[DFT-r2SCAN] Pu2(CN2)3 [C2/m]: square root of the per-axis mean-square displacement (MSD) of Pu at 0 K = 0.030 angstrom, square root of the per-axis mean-square displacement (MSD) of C at 0 K = 0.058 angstrom, square root of the per-axis mean-square displacement (MSD) of N at 0 K = 0.064 angstrom
[DFT-r2SCAN] Pr2ZrS5 [Pnma]: square root of the per-axis mean-square displacement (MSD) of Pr at 0 K = 0.035 angstrom, square root of the per-axis mean-square displacement (MSD) of Zr at 0 K = 0.037 angstrom, square root of the per-axis mean-square displacement (MSD) of S at 0 K = 0.050 angstrom
[DFT-r2SCAN] ullmannite-type IrSbSe: square root of the per-axis mean-square displacement (MSD) of Ir at 0 K = 0.026 angstrom, square root of the per-axis mean-square displacement (MSD) of Sb at 0 K = 0.030 angstrom, square root of the per-axis mean-square displacement (MSD) of Se at 0 K = 0.035 angstrom
[r2SCAN+rVV10] Sc(HCO2)3 [R-3c, no. 167]: square root of the per-axis mean-square displacement (MSD) of Sc at 0 K = 0.050 angstrom, square root of the per-axis mean-square displacement (MSD) of H at 0 K = 0.146 angstrom, square root of the per-axis mean-square displacement (MSD) of C at 0 K = 0.065 angstrom, square root of the per-axis mean-square displacement (MSD) of O at 0 K = 0.079 angstrom
[DFT-r2SCAN] Sr2CeIrO6 [P21/c]: square root of the per-axis mean-square displacement (MSD) of Sr at 0 K = 0.043 angstrom, square root of the per-axis mean-square displacement (MSD) of Ce at 0 K = 0.030 angstrom, square root of the per-axis mean-square displacement (MSD) of Ir at 0 K = 0.025 angstrom, square root of the per-axis mean-square displacement (MSD) of O at 0 K = 0.060 angstrom
[DFT-r2SCAN] Mg2ScCr3Se8 [R-3m, no. 166]: square root of the per-axis mean-square displacement (MSD) of Mg at 0 K = 0.058 angstrom, square root of the per-axis mean-square displacement (MSD) of Sc at 0 K = 0.049 angstrom, square root of the per-axis mean-square displacement (MSD) of Cr at 0 K = 0.043 angstrom, square root of the per-axis mean-square displacement (MSD) of Se at 0 K = 0.042 angstrom
[DFT-r2SCAN] Zr2TiNi4Sb4 [I-42m]: square root of the per-axis mean-square displacement (MSD) of Zr at 0 K = 0.033 angstrom, square root of the per-axis mean-square displacement (MSD) of Ti at 0 K = 0.042 angstrom, square root of the per-axis mean-square displacement (MSD) of Ni at 0 K = 0.040 angstrom, square root of the per-axis mean-square displacement (MSD) of Sb at 0 K = 0.033 angstrom
[r2SCAN+U] MnHf4(PO4)6 [R-3, no. 148]: square root of the per-axis mean-square displacement (MSD) of Mn at 0 K = 0.053 angstrom, square root of the per-axis mean-square displacement (MSD) of Hf at 0 K = 0.029 angstrom, square root of the per-axis mean-square displacement (MSD) of P at 0 K = 0.039 angstrom, square root of the per-axis mean-square displacement (MSD) of O at 0 K = 0.061 angstrom
[r2SCAN+U] MgNiMn3O8 [R-3m, no. 166]: square root of the per-axis mean-square displacement (MSD) of Mg at 0 K = 0.051 angstrom, square root of the per-axis mean-square displacement (MSD) of Ni at 0 K = 0.040 angstrom, square root of the per-axis mean-square displacement (MSD) of Mn at 0 K = 0.035 angstrom, square root of the per-axis mean-square displacement (MSD) of O at 0 K = 0.050 angstrom
[DFT-r2SCAN] Cu2HgSnSe3S [Cm]: square root of the per-axis mean-square displacement (MSD) of Cu at 0 K = 0.055 angstrom, square root of the per-axis mean-square displacement (MSD) of Hg at 0 K = 0.045 angstrom, square root of the per-axis mean-square displacement (MSD) of Sn at 0 K = 0.039 angstrom, square root of the per-axis mean-square displacement (MSD) of Se at 0 K = 0.044 angstrom, square root of the per-axis mean-square displacement (MSD) of S at 0 K = 0.052 angstrom
[DFT-r2SCAN] Na2ZnSiO4 [Pna2_1, no. 33]: square root of the per-axis mean-square displacement (MSD) of Na at 0 K = 0.067 angstrom, square root of the per-axis mean-square displacement (MSD) of Zn at 0 K = 0.043 angstrom, square root of the per-axis mean-square displacement (MSD) of Si at 0 K = 0.043 angstrom, square root of the per-axis mean-square displacement (MSD) of O at 0 K = 0.061 angstrom
[DFT-r2SCAN] NaLi3Si6 [Pnma]: square root of the per-axis mean-square displacement (MSD) of Na at 0 K = 0.075 angstrom, square root of the per-axis mean-square displacement (MSD) of Li at 0 K = 0.098 angstrom, square root of the per-axis mean-square displacement (MSD) of Si at 0 K = 0.052 angstrom
[r2SCAN+U] AgNiRuF6 [P-31c, no. 163]: square root of the per-axis mean-square displacement (MSD) of Ag at 0 K = 0.046 angstrom, square root of the per-axis mean-square displacement (MSD) of Ni at 0 K = 0.045 angstrom, square root of the per-axis mean-square displacement (MSD) of Ru at 0 K = 0.038 angstrom, square root of the per-axis mean-square displacement (MSD) of F at 0 K = 0.067 angstrom
[DFT-r2SCAN] M'-EuTaO4: square root of the per-axis mean-square displacement (MSD) of Eu at 0 K = 0.030 angstrom, square root of the per-axis mean-square displacement (MSD) of Ta at 0 K = 0.027 angstrom, square root of the per-axis mean-square displacement (MSD) of O at 0 K = 0.055 angstrom
[r2SCAN+rVV10] Cu2CrS4 [P-42m, no. 111]: square root of the per-axis mean-square displacement (MSD) of Cu at 0 K = 0.049 angstrom, square root of the per-axis mean-square displacement (MSD) of Cr at 0 K = 0.040 angstrom, square root of the per-axis mean-square displacement (MSD) of S at 0 K = 0.053 angstrom
[DFT-r2SCAN] Sm2Be2GeO7 [P-42_1m, no. 113]: square root of the per-axis mean-square displacement (MSD) of Sm at 0 K = 0.031 angstrom, square root of the per-axis mean-square displacement (MSD) of Be at 0 K = 0.058 angstrom, square root of the per-axis mean-square displacement (MSD) of Ge at 0 K = 0.033 angstrom, square root of the per-axis mean-square displacement (MSD) of O at 0 K = 0.054 angstrom